Calculated properties

- a-Si3N4 with 4.3 NH2/nm² and 4.3 NH/nm², Mo(CO)6 adsorbed on a full inhibitor layer of hexafluoroacetylacetone (enol) (bound by Hhfac + NH2* → C5HO2F6* + NH3; 1.7 per nm²), 1.16 nm² supercell: r2SCAN+rVV10 (remark: one patch of a glass that a learned potential made; the slab has a lower form) shortest O–H distance between the molecule and the surface (O in the molecule, H in the surface) 2.36 angstrom, precursor Mo height relative to the top of the undisturbed layer (highest heavy atom) 0.8 angstrom, Q_Bader(adsorbate) 0.01 e
- methylated amorphous SiO2 (a model of SiOCH), with 2.8 Si-CH3 and 1.4 OH per nm², pivalic acid adsorbed, 1.45 nm² cell: r2SCAN+rVV10 (remark: one patch of a glass that a learned potential made; the slab may have a lower form) shortest O–H distance between the molecule and the surface (O in the molecule, H in the surface) 1.71 angstrom, shortest H–O distance between the molecule and the surface (H in the molecule, O in the surface) 2.11 angstrom, Q_Bader(adsorbate) 0.02 e